Ti5Ru3 (space group P4/mmm) | HISS | calculated VBM–CBM gap: 0.00 eV
trigonal In4Ga2Te3Se3 (space group P3m1, #156) | vdW-DF | effective mass of electrons: 0.09 m0